Relaxed structures from a DFT study of these cases:
- an O vacancy with added 2 H near the interface of Al2O3 on 4H-SiC(0001)
- an O vacancy near the interface of Al2O3 on 4H-SiC(0001)

They can include metastable forms and reference structures, such as a clean host or a free molecule. Learned potentials proposed many of the starting structures, and made any amorphous part.

A periodic cell (Al50C75H6O80Si75, charge +2), relaxed in r2SCAN:
286
Lattice="11.0974 0 0 -0.4268 11.0892 0 0.2194 0.2714 24.2736" pbc="T T T"
C 8.169 0.788 0.12
C 10.315 3.071 0.226
C 7.304 3.738 0.21
C 4.272 4.429 0.17
C 6.471 6.648 0.223
C 0.434 8.203 0.194
C 5.573 9.621 0.176
C 0.052 0.084 0.287
C 5.163 1.511 0.31
C 3.42 7.5 0.277
C 8.669 8.908 0.257
C 2.581 10.466 0.295
C 2.205 2.328 0.371
C 1.282 5.226 0.375
C 9.45 5.973 0.423
Si 6.473 0.26 0.798
Si 8.596 2.514 0.79
Si 5.597 3.265 0.839
Si 4.729 6.18 0.764
Si 6.881 8.394 0.785
Si 8.993 10.677 0.849
Si 0.45 1.833 0.882
Si 7.72 5.443 0.898
Si 1.693 7.008 0.862
Si 3.914 9.198 0.902
Si 0.864 9.892 0.883
Si 3.482 1.067 0.983
Si 2.629 4.048 0.997
Si 9.907 7.694 0.979
Si 10.694 4.735 1.052
C 6.459 0.298 2.72
C 8.591 2.522 2.724
C 5.592 3.27 2.748
C 4.725 6.224 2.706
C 6.897 8.439 2.709
C 3.464 1.06 2.828
C 0.484 1.804 2.778
C 2.609 4.025 2.847
C 7.722 5.471 2.785
C 1.739 6.968 2.772
C 9.875 7.708 2.836
C 3.88 9.203 2.776
C 0.905 9.926 2.776
C 9.017 10.669 2.75
C 10.709 4.742 2.883
Si 1.748 0.56 3.417
Si 9.861 1.305 3.386
Si 6.882 2.032 3.357
Si 3.904 2.791 3.434
Si 8.986 4.237 3.426
Si 6.008 4.997 3.384
Si 3.035 5.762 3.41
Si 8.153 7.205 3.394
Si 5.175 7.948 3.351
Si 2.175 8.692 3.406
Si 10.291 9.443 3.412
Si 7.308 10.166 3.365
Si 4.334 10.912 3.406
Si 0.901 3.513 3.457
Si 0.051 6.48 3.456
C 1.754 0.564 5.314
C 9.863 1.31 5.291
C 6.875 2.043 5.27
C 3.894 2.786 5.324
C 0.903 3.519 5.337
C 8.998 4.256 5.315
C 6.009 5.005 5.292
C 3.032 5.754 5.309
C 0.049 6.481 5.337
C 8.153 7.219 5.29
C 5.166 7.959 5.268
C 2.176 8.696 5.304
C 10.293 9.447 5.306
C 7.303 10.175 5.271
C 4.317 10.916 5.299
Si 6.452 0.322 5.897
Si 3.465 1.056 5.93
Si 0.471 1.793 5.931
Si 8.574 2.534 5.914
Si 5.606 3.277 5.92
Si 2.612 4.025 5.932
Si 10.71 4.753 5.939
Si 7.721 5.498 5.913
Si 4.739 6.242 5.915
Si 1.753 6.977 5.944
Si 9.86 7.72 5.92
Si 6.874 8.451 5.892
Si 3.884 9.19 5.912
Si 0.903 9.928 5.932
Si 9.007 10.675 5.907
C 6.444 0.325 7.787
C 3.463 1.064 7.835
C 0.474 1.796 7.823
C 8.572 2.542 7.808
C 5.609 3.283 7.825
C 2.612 4.028 7.824
C 10.71 4.758 7.831
C 7.729 5.512 7.804
C 4.736 6.248 7.816
C 1.748 6.976 7.843
C 9.861 7.727 7.808
C 6.87 8.457 7.78
C 3.874 9.199 7.819
C 0.906 9.926 7.832
C 9.006 10.679 7.801
Si 8.139 0.814 8.417
Si 5.181 1.55 8.447
Si 2.182 2.306 8.435
Si 10.279 3.025 8.432
Si 7.318 3.8 8.441
Si 4.325 4.519 8.434
Si 9.432 6.01 8.44
Si 6.447 6.738 8.425
Si 8.572 8.952 8.411
Si 5.595 9.69 8.398
Si 10.721 11.154 8.435
Si 1.322 5.246 8.455
Si 3.453 7.476 8.456
Si 0.462 8.206 8.461
Si 2.601 10.437 8.469
C 8.131 0.816 10.306
C 2.185 2.326 10.344
C 10.267 3.018 10.326
C 4.334 4.516 10.341
C 9.441 6.031 10.327
C 6.444 6.744 10.326
C 8.559 8.96 10.308
C 5.586 9.677 10.27
C 10.725 11.141 10.336
C 5.186 1.564 10.372
C 7.338 3.831 10.364
C 1.317 5.235 10.37
C 3.434 7.484 10.379
C 0.455 8.203 10.381
C 2.598 10.462 10.431
Si 3.468 1.131 10.949
Si 0.468 1.796 10.893
Si 8.557 2.527 10.896
Si 5.652 3.306 10.899
Si 2.626 4.046 10.943
Si 10.675 4.756 10.942
Si 4.745 6.254 10.945
Si 6.852 8.462 10.879
Si 3.906 9.215 10.932
Si 8.988 10.688 10.871
Si 6.453 0.28 11.03
Si 7.757 5.587 11.011
Si 1.72 6.951 10.961
Si 9.826 7.745 10.97
Si 0.885 9.91 11.01
H 0.509 1.735 12.372
H 4.744 6.234 12.44
O 10.547 4.72 12.534
O 8.998 10.73 12.52
O 8.44 2.417 12.568
O 5.726 3.272 12.581
O 2.832 4.094 12.637
O 7.837 5.867 12.63
O 1.706 6.863 12.63
O 9.627 7.94 12.642
O 6.774 8.515 12.593
O 4.12 9.341 12.577
O 3.524 1.469 12.652
O 0.84 9.715 12.685
Al 5.722 9.943 13.124
H 2.731 1.317 13.27
Al 4.205 3.091 13.53
Al 8.002 7.43 13.566
H 3.168 9.934 13.611
Al 9.494 1.075 13.699
Al 9.478 4.107 13.749
Al 9.911 9.461 13.707
Al 6.962 2.492 13.818
Al 1.662 8.226 13.811
Al 2.527 5.329 13.982
O 10.341 2.588 14.14
O 7.886 1.013 14.544
O 2.655 9.773 14.471
O 10.267 11.072 14.481
O 5.262 2.084 14.628
O 7.837 3.833 14.594
O 8.445 8.962 14.613
O 1.923 1.408 14.652
O 2.735 6.971 14.749
O 3.987 4.439 14.762
O 0.27 8.762 14.839
Al 0.887 10.802 14.787
O 5.449 10.134 14.935
O 1.289 4.413 14.999
Al 0.73 2.656 15.051
O 9.833 5.257 15.085
O 7.614 6.797 15.242
Al 7.996 5.149 15.782
Al 6.743 11.139 15.805
Al 3.949 9.48 15.887
Al 0.191 5.415 16.043
Al 4.785 1.452 16.185
Al 8.091 8.359 16.27
Al 4.491 4.408 16.462
Al 2.83 7.123 16.515
O 11.019 2.317 16.631
O 0.599 10.616 16.592
O 0.97 6.858 16.653
Al 0.329 8.57 16.723
O 3.59 11.05 16.703
O 6.286 4.345 16.764
O 4.567 7.914 16.752
O 2.355 8.856 16.755
O 6.426 1.351 16.86
O 7.39 10.005 16.956
O 4.058 2.773 17.123
O 9.654 8.401 17.159
O 8.94 5.035 17.343
O 3.27 5.51 17.295
Al 0.3 0.891 17.607
Al 6.894 2.905 17.724
O 0.4 4.64 17.677
O 7.272 7.391 17.713
Al 2.082 10.461 17.659
Al 10.092 3.509 17.771
O 8.58 2.573 18.084
O 1.986 1.062 18.241
Al 5.611 7.725 18.209
Al 8.653 6.458 18.382
Al 1.917 5.138 18.473
Al 3.331 2.127 18.615
O 0.561 8.966 18.587
O 9.723 11.149 18.57
Al 7.104 10.266 18.727
O 5.529 9.429 18.872
Al 9.896 9.059 19.027
O 10.712 2.515 19.203
O 2.411 3.53 19.247
O 2.728 9.954 19.189
O 4.638 1.135 19.43
Al 9.184 1.391 19.405
O 6.165 3.425 19.351
O 9.821 7.213 19.443
O 7.389 0.784 19.535
O 5.332 6.429 19.515
O 8.173 9.256 19.634
O 1.721 6.43 19.691
Al 4.302 10.406 19.681
O 8.116 5.489 19.77
Al 1.794 8.432 19.802
Al 6.459 5.092 19.957
Al 1.029 2.831 20.158
Al 5.926 2.013 20.462
O 3.392 8.164 20.593
Al 9.432 6.27 20.945
O 10.201 9.671 20.941
O 1.55 1.329 21.005
Al 4.408 6.9 21.075
O 9.634 1.134 21.196
O 0.66 4.185 21.182
Al 1.505 5.816 21.446
Al 8.509 9.164 21.434
O 4.503 10.333 21.436
O 1.371 9.137 21.481
Al 10.749 11.319 21.484
O 4.422 2.531 21.575
O 3.418 5.466 21.601
O 11.037 6.852 21.735
O 8.283 7.376 21.735
O 7.215 2.322 21.782
O 6.431 5.127 21.787
O 5.73 7.879 21.845
O 9.249 4.68 22.015
O 7.264 10.357 21.961
Al 2.991 1.423 22.135
Al 3.017 9.333 22.063
Al 8.273 0.933 22.387
Al 7.655 3.944 22.522
Al 0.006 8.528 22.517
Al 5.751 9.598 22.49
Al 3.947 4.058 22.612
Al 6.871 6.773 22.575
Al 10.838 4.198 22.747
O 2.761 10.95 23.044
O 0.412 0.375 23.134
O 3.509 8.019 23.114
O 9.371 9.163 23.114
O 2.609 2.813 23.163
O 1.227 5.247 23.22
H 5.358 1.774 23.49
H 9.722 6.292 23.609

A periodic cell (Al50C75H6O80Si75, charge +2), relaxed in r2SCAN:
286
Lattice="11.0974 0 0 -0.4268 11.0892 0 0.2194 0.2714 24.2736" pbc="T T T"
C 8.166 0.789 0.12
C 10.313 3.071 0.227
C 7.3 3.738 0.211
C 4.268 4.43 0.172
C 6.469 6.648 0.226
C 0.431 8.201 0.204
C 5.573 9.621 0.177
C 0.05 0.086 0.289
C 5.16 1.51 0.31
C 3.418 7.501 0.273
C 8.668 8.908 0.259
C 2.578 10.467 0.291
C 2.2 2.328 0.374
C 1.28 5.227 0.379
C 9.448 5.972 0.425
Si 6.471 0.259 0.799
Si 8.593 2.514 0.791
Si 5.593 3.263 0.839
Si 4.726 6.18 0.764
Si 6.88 8.393 0.787
Si 0.447 1.834 0.885
Si 7.717 5.442 0.899
Si 1.693 7.007 0.865
Si 3.912 9.198 0.9
Si 0.862 9.892 0.884
Si 8.991 10.677 0.85
Si 3.479 1.066 0.982
Si 2.626 4.047 1.002
Si 9.904 7.692 0.984
Si 10.692 4.734 1.054
C 6.456 0.295 2.72
C 8.588 2.519 2.724
C 5.589 3.266 2.748
C 4.723 6.221 2.705
C 6.895 8.436 2.709
C 3.461 1.056 2.827
C 0.481 1.801 2.78
C 2.607 4.021 2.849
C 7.719 5.467 2.786
C 1.738 6.964 2.772
C 9.871 7.704 2.838
C 3.877 9.2 2.774
C 0.902 9.923 2.776
C 9.014 10.666 2.751
C 10.706 4.738 2.884
Si 1.745 0.556 3.418
Si 9.858 1.301 3.388
Si 6.88 2.027 3.357
Si 3.902 2.786 3.435
Si 8.984 4.232 3.427
Si 6.005 4.992 3.383
Si 3.034 5.757 3.411
Si 8.15 7.2 3.396
Si 5.173 7.944 3.35
Si 2.173 8.688 3.406
Si 10.289 9.439 3.413
Si 7.306 10.162 3.366
Si 4.331 10.908 3.406
Si 0.899 3.509 3.459
Si 0.049 6.476 3.456
C 1.751 0.557 5.314
C 9.86 1.304 5.292
C 6.872 2.035 5.271
C 3.891 2.778 5.325
C 0.901 3.512 5.338
C 8.996 4.248 5.316
C 6.008 4.996 5.289
C 3.031 5.746 5.308
C 0.046 6.473 5.335
C 8.15 7.211 5.29
C 5.164 7.951 5.266
C 2.174 8.688 5.303
C 10.29 9.441 5.306
C 7.3 10.167 5.271
C 4.315 10.909 5.299
Si 6.45 0.313 5.897
Si 3.462 1.048 5.931
Si 0.468 1.786 5.932
Si 8.572 2.526 5.916
Si 5.603 3.269 5.918
Si 2.61 4.017 5.933
Si 10.709 4.745 5.94
Si 7.718 5.489 5.912
Si 4.738 6.233 5.912
Si 1.75 6.967 5.94
Si 9.857 7.712 5.919
Si 6.871 8.444 5.892
Si 3.881 9.182 5.91
Si 0.901 9.92 5.932
Si 9.004 10.668 5.907
C 6.441 0.313 7.789
C 3.46 1.052 7.834
C 0.471 1.786 7.823
C 8.569 2.531 7.811
C 5.608 3.273 7.823
C 2.61 4.018 7.824
C 10.708 4.747 7.832
C 7.726 5.501 7.803
C 4.736 6.234 7.809
C 1.744 6.962 7.832
C 9.858 7.716 7.806
C 6.868 8.446 7.781
C 3.871 9.186 7.815
C 0.903 9.914 7.831
C 9.003 10.67 7.8
Si 8.137 0.803 8.419
Si 5.178 1.542 8.44
Si 2.18 2.295 8.436
Si 10.277 3.014 8.434
Si 7.315 3.79 8.444
Si 4.322 4.506 8.433
Si 9.43 5.999 8.439
Si 6.444 6.725 8.422
Si 3.448 7.457 8.444
Si 8.572 8.943 8.409
Si 5.59 9.676 8.397
Si 10.718 11.143 8.433
Si 1.32 5.237 8.458
Si 0.462 8.19 8.457
Si 2.599 10.422 8.47
C 8.128 0.803 10.316
C 2.184 2.311 10.344
C 10.266 3.006 10.329
C 4.332 4.501 10.338
C 9.438 6.018 10.323
C 6.443 6.73 10.324
C 3.428 7.451 10.347
C 8.563 8.951 10.306
C 5.578 9.656 10.274
C 10.722 11.129 10.329
C 5.18 1.556 10.362
C 7.334 3.821 10.369
C 1.315 5.223 10.377
C 0.459 8.18 10.37
C 2.596 10.439 10.433
Si 3.466 1.11 10.943
Si 0.468 1.78 10.892
Si 8.556 2.519 10.9
Si 5.647 3.296 10.903
Si 2.624 4.033 10.948
Si 10.673 4.746 10.943
Si 4.74 6.24 10.937
Si 6.861 8.445 10.868
Si 3.886 9.162 10.932
Si 8.992 10.677 10.886
Si 6.437 0.276 10.997
Si 7.757 5.579 11.014
Si 1.728 6.937 10.974
Si 9.832 7.732 10.964
Si 0.877 9.889 11
H 0.51 1.717 12.373
H 4.734 6.224 12.431
O 10.542 4.721 12.534
O 9.024 10.73 12.532
O 3.545 1.466 12.637
O 8.445 2.423 12.574
O 5.716 3.257 12.588
O 2.83 4.098 12.639
O 7.843 5.87 12.633
O 1.771 6.882 12.648
O 9.638 7.928 12.63
O 6.793 8.517 12.588
O 4.088 9.161 12.565
O 0.793 9.675 12.657
Al 5.634 9.891 12.976
H 2.783 1.267 13.253
Al 4.184 3.083 13.543
Al 8.049 7.448 13.551
Al 9.559 1.059 13.703
Al 9.474 4.106 13.748
Al 10.036 9.438 13.711
Al 6.969 2.5 13.808
Al 1.779 8.364 13.792
Al 2.534 5.403 13.949
O 10.361 2.599 14.144
O 10.381 11.083 14.455
O 7.927 1.03 14.555
O 5.262 2.045 14.632
O 7.83 3.839 14.6
O 8.509 8.974 14.617
O 2.552 9.863 14.567
O 1.995 1.509 14.727
O 3.988 4.45 14.758
O 2.787 7.026 14.768
O 0.273 8.665 14.837
Al 1.016 10.88 14.841
O 5.529 9.968 14.932
O 1.294 4.472 14.984
Al 0.75 2.712 15.06
O 9.819 5.267 15.087
O 7.612 6.83 15.233
H 5.917 9.113 15.203
Al 7.99 5.17 15.773
Al 3.717 9.509 15.879
Al 6.845 11.259 15.885
Al 0.19 5.447 16.026
Al 4.745 1.474 16.204
Al 8.161 8.363 16.268
Al 4.479 4.43 16.458
Al 2.833 7.123 16.528
O 11.007 2.341 16.629
O 0.597 10.624 16.615
O 0.989 6.851 16.692
O 4.575 7.984 16.71
Al 0.348 8.571 16.701
O 3.584 11.063 16.748
O 6.271 4.374 16.76
O 6.407 1.385 16.872
O 2.329 8.834 16.888
O 7.398 10.02 16.953
O 4.048 2.8 17.137
O 9.682 8.411 17.181
O 8.915 5.056 17.345
O 3.283 5.532 17.313
Al 0.28 0.909 17.591
Al 6.879 2.953 17.731
O 0.383 4.655 17.662
O 7.279 7.424 17.704
Al 10.076 3.532 17.762
Al 2.019 10.46 17.755
O 8.562 2.585 18.062
Al 5.607 7.76 18.187
O 1.955 1.089 18.265
Al 8.649 6.476 18.39
Al 1.891 5.17 18.463
Al 3.31 2.151 18.625
O 0.567 9.019 18.616
O 9.697 11.18 18.557
Al 7.112 10.273 18.747
O 5.53 9.453 18.873
Al 9.907 9.068 19.044
O 10.678 2.555 19.212
O 2.389 3.557 19.243
O 2.713 10.012 19.274
O 4.635 1.168 19.43
Al 9.172 1.419 19.405
O 6.16 3.453 19.358
O 9.828 7.221 19.45
O 7.388 0.795 19.533
O 5.335 6.457 19.502
O 8.179 9.255 19.639
O 1.706 6.448 19.699
Al 4.311 10.441 19.689
O 8.113 5.507 19.774
Al 1.791 8.439 19.821
Al 6.454 5.121 19.959
Al 1.01 2.85 20.152
Al 5.907 2.043 20.473
O 3.398 8.173 20.585
O 10.201 9.692 20.94
O 1.532 1.35 21.007
Al 9.431 6.277 20.952
Al 4.41 6.911 21.072
O 9.625 1.152 21.198
O 0.652 4.199 21.186
Al 8.515 9.171 21.442
O 4.515 10.347 21.442
Al 11.164 0.249 21.49
Al 1.501 5.825 21.45
O 1.37 9.116 21.502
O 4.407 2.547 21.578
O 3.416 5.478 21.598
O 11.028 6.852 21.749
O 8.283 7.385 21.74
O 7.203 2.333 21.782
O 6.426 5.141 21.787
O 5.732 7.887 21.845
O 9.242 4.685 22.017
O 7.269 10.363 21.961
Al 2.972 1.434 22.137
Al 3.022 9.343 22.058
Al 8.265 0.943 22.388
Al 7.649 3.953 22.524
Al 0.009 8.524 22.537
Al 5.756 9.604 22.493
Al 3.933 4.069 22.616
Al 6.87 6.782 22.579
Al 10.834 4.206 22.75
O 2.755 10.958 23.038
O 0.412 0.383 23.136
O 3.512 8.026 23.11
O 9.377 9.167 23.117
O 2.598 2.82 23.168
O 1.229 5.249 23.223
H 5.353 1.772 23.489
H 9.719 6.292 23.611

A periodic cell (Al50C75H6O80Si75, charge +2), relaxed in r2SCAN:
286
Lattice="11.0974 0 0 -0.4268 11.0892 0 0.2194 0.2714 24.2736" pbc="T T T"
C 8.158 0.789 0.114
C 10.307 3.07 0.225
C 7.292 3.737 0.21
C 4.258 4.429 0.172
C 6.462 6.647 0.225
C 0.425 8.201 0.204
C 5.568 9.62 0.175
C 0.043 0.086 0.285
C 5.152 1.509 0.307
C 3.412 7.501 0.269
C 8.663 8.908 0.257
C 2.57 10.467 0.286
C 2.191 2.328 0.376
C 1.274 5.227 0.382
C 9.44 5.97 0.424
Si 6.463 0.259 0.797
Si 8.585 2.512 0.789
Si 5.584 3.261 0.838
Si 4.718 6.179 0.764
Si 6.873 8.391 0.786
Si 8.983 10.677 0.847
Si 0.438 1.832 0.888
Si 7.71 5.44 0.9
Si 1.687 7.006 0.866
Si 3.904 9.197 0.896
Si 0.854 9.892 0.883
Si 3.47 1.065 0.981
Si 2.617 4.045 1.006
Si 9.897 7.69 0.983
Si 10.684 4.732 1.055
C 6.445 0.291 2.718
C 8.576 2.515 2.722
C 5.577 3.262 2.745
C 4.712 6.218 2.703
C 6.885 8.432 2.707
C 9.003 10.663 2.747
C 3.449 1.052 2.825
C 0.469 1.797 2.781
C 7.708 5.463 2.785
C 1.727 6.961 2.772
C 9.86 7.7 2.837
C 3.866 9.197 2.77
C 0.891 9.921 2.774
C 2.595 4.016 2.85
C 10.694 4.734 2.884
Si 5.161 7.941 3.349
Si 1.733 0.552 3.419
Si 9.845 1.297 3.389
Si 6.868 2.024 3.357
Si 3.89 2.781 3.435
Si 8.972 4.228 3.428
Si 5.993 4.988 3.382
Si 3.022 5.753 3.41
Si 8.138 7.196 3.397
Si 2.162 8.685 3.405
Si 10.277 9.435 3.412
Si 7.295 10.158 3.365
Si 4.32 10.904 3.405
Si 0.885 3.504 3.46
Si 0.037 6.471 3.456
C 1.735 0.552 5.314
C 9.843 1.297 5.293
C 6.857 2.029 5.27
C 3.877 2.771 5.323
C 0.883 3.504 5.338
C 8.98 4.241 5.317
C 5.993 4.991 5.286
C 3.017 5.738 5.305
C 0.031 6.465 5.334
C 8.135 7.203 5.291
C 5.15 7.946 5.263
C 2.16 8.683 5.3
C 10.276 9.434 5.304
C 7.287 10.16 5.27
C 4.301 10.903 5.296
Si 6.435 0.306 5.897
Si 3.446 1.042 5.933
Si 0.451 1.779 5.937
Si 8.554 2.52 5.919
Si 5.588 3.264 5.919
Si 2.593 4.008 5.931
Si 10.691 4.736 5.942
Si 7.701 5.481 5.914
Si 4.723 6.228 5.91
Si 1.736 6.96 5.936
Si 9.842 7.705 5.918
Si 6.856 8.437 5.893
Si 3.867 9.177 5.91
Si 0.887 9.914 5.933
Si 8.989 10.66 5.907
C 6.425 0.304 7.787
C 3.442 1.044 7.831
C 0.448 1.776 7.829
C 8.546 2.523 7.816
C 5.587 3.268 7.821
C 2.585 4.005 7.817
C 10.686 4.736 7.834
C 7.705 5.49 7.808
C 4.718 6.228 7.805
C 1.728 6.951 7.823
C 9.839 7.707 7.803
C 6.851 8.437 7.784
C 3.856 9.179 7.812
C 0.889 9.904 7.829
C 8.987 10.66 7.801
Si 8.12 0.792 8.42
Si 5.158 1.534 8.438
Si 2.161 2.282 8.444
Si 10.251 3.003 8.442
Si 4.293 4.501 8.424
Si 9.408 5.99 8.438
Si 6.424 6.716 8.426
Si 3.431 7.45 8.439
Si 0.448 8.176 8.448
Si 8.556 8.935 8.41
Si 5.572 9.668 8.398
Si 10.703 11.128 8.436
Si 7.291 3.78 8.453
Si 1.3 5.227 8.452
Si 2.585 10.416 8.478
C 8.114 0.787 10.319
C 5.163 1.551 10.34
C 2.156 2.292 10.346
C 4.284 4.5 10.318
C 9.412 6.009 10.321
C 6.42 6.72 10.334
C 3.409 7.442 10.34
C 8.548 8.941 10.31
C 5.561 9.648 10.281
C 10.709 11.106 10.335
C 10.228 2.992 10.35
C 7.298 3.81 10.395
C 1.287 5.212 10.364
C 0.445 8.158 10.353
C 2.586 10.428 10.426
Si 0.446 1.762 10.88
Si 8.511 2.498 10.922
Si 5.58 3.296 10.882
Si 2.581 4.012 10.946
Si 10.652 4.742 10.932
Si 4.71 6.226 10.933
Si 6.846 8.435 10.87
Si 3.862 9.153 10.93
Si 8.98 10.662 10.895
Si 6.413 0.284 10.976
Si 3.454 1.104 11.022
Si 7.737 5.573 11.024
Si 1.714 6.919 10.97
Si 9.824 7.721 10.955
Si 0.881 9.859 10.986
H 0.415 1.689 12.371
H 4.697 6.202 12.428
O 10.534 4.748 12.527
O 3.527 1.408 12.615
O 8.354 2.347 12.625
O 5.575 3.343 12.565
O 2.74 4.075 12.63
O 7.843 5.87 12.649
O 1.79 6.855 12.646
O 9.644 7.928 12.62
O 6.798 8.527 12.595
O 4.08 9.135 12.567
O 0.81 9.574 12.63
O 9.031 10.741 12.552
Al 5.616 9.901 12.931
Al 3.979 2.882 13.519
Al 8.074 7.482 13.546
Al 9.787 1.085 13.6
Al 6.832 2.754 13.685
Al 10.164 9.414 13.716
Al 9.516 4.188 13.783
Al 1.792 8.355 13.783
Al 2.549 5.403 13.923
O 10.412 2.666 14.155
O 10.632 11.127 14.317
O 5.346 2.022 14.588
O 7.857 3.85 14.615
O 8.59 9.007 14.631
O 2.573 9.877 14.568
O 3.941 4.361 14.738
O 2.82 7.029 14.768
O 0.283 8.526 14.832
Al 1.236 11.097 14.828
O 8.387 1.044 14.927
O 5.629 10.028 14.903
O 2.157 1.72 14.959
O 1.274 4.559 14.995
Al 0.797 2.813 15.125
O 9.803 5.336 15.113
O 7.603 6.87 15.226
H 5.978 9.147 15.151
H 8.707 1.782 15.482
Al 7.952 5.21 15.802
Al 3.718 9.508 15.897
Al 6.835 11.195 15.924
Al 0.183 5.518 16.041
Al 4.746 1.481 16.155
Al 8.195 8.37 16.268
Al 4.466 4.42 16.419
Al 2.858 7.124 16.524
O 10.963 2.353 16.63
O 0.638 10.644 16.556
O 6.277 4.384 16.724
O 4.602 8.009 16.7
Al 0.375 8.584 16.669
O 3.6 11.072 16.734
O 6.415 1.372 16.836
O 1.031 6.861 16.765
O 2.349 8.84 16.891
O 7.396 9.974 16.986
O 4.106 2.798 17.147
O 9.713 8.419 17.187
O 3.305 5.533 17.302
O 8.902 5.069 17.354
Al 0.291 0.9 17.542
O 0.37 4.666 17.648
Al 6.85 2.949 17.721
O 7.296 7.412 17.705
Al 10.056 3.559 17.773
Al 2.006 10.455 17.769
O 8.545 2.578 17.994
Al 5.626 7.767 18.187
O 1.947 1.096 18.255
Al 1.882 5.201 18.439
Al 8.658 6.483 18.409
O 9.712 11.207 18.533
Al 3.31 2.158 18.608
O 0.59 9.065 18.604
Al 7.122 10.263 18.771
O 5.539 9.452 18.89
Al 9.93 9.066 19.043
O 10.625 2.618 19.239
O 2.373 3.567 19.209
O 2.726 10.029 19.279
O 4.638 1.181 19.431
Al 9.171 1.43 19.384
O 6.164 3.465 19.352
O 7.404 0.798 19.509
O 5.345 6.466 19.5
O 9.851 7.221 19.454
O 8.201 9.248 19.639
O 1.708 6.464 19.697
Al 4.323 10.454 19.695
O 8.125 5.511 19.785
Al 1.804 8.447 19.818
Al 6.463 5.132 19.962
Al 0.997 2.869 20.135
Al 5.879 2.074 20.486
O 3.41 8.184 20.578
O 10.211 9.7 20.936
O 1.516 1.366 20.994
Al 9.442 6.278 20.963
Al 4.414 6.918 21.072
O 9.614 1.151 21.186
O 0.663 4.211 21.186
Al 8.526 9.173 21.445
O 4.52 10.356 21.448
Al 11.155 0.263 21.485
Al 1.504 5.835 21.451
O 1.376 9.111 21.498
O 4.387 2.563 21.576
O 3.416 5.487 21.595
O 8.288 7.387 21.742
O 7.192 2.338 21.776
O 6.43 5.145 21.785
O 11.032 6.857 21.755
O 5.736 7.891 21.844
O 9.247 4.685 22.02
O 7.269 10.362 21.95
Al 2.948 1.44 22.135
Al 3.026 9.348 22.056
Al 8.257 0.945 22.378
Al 7.65 3.956 22.525
Al 0.015 8.529 22.538
Al 5.759 9.605 22.493
Al 3.914 4.077 22.62
Al 6.873 6.785 22.58
Al 10.841 4.204 22.75
O 2.745 10.963 23.031
O 0.413 0.395 23.131
O 3.509 8.026 23.105
O 9.38 9.174 23.115
O 2.583 2.824 23.169
O 1.232 5.249 23.224
H 5.342 1.769 23.487
H 9.712 6.29 23.611
